{"compound": "LaCeIr2Ga6", "space_group": "#38", "method": "r²SCAN", "average volume per atom [Å³/atom]": 19.4}
{"compound": "ScHf4Ti", "space_group": "#38", "method": "TM", "average volume per atom [Å³/atom]": 21.3}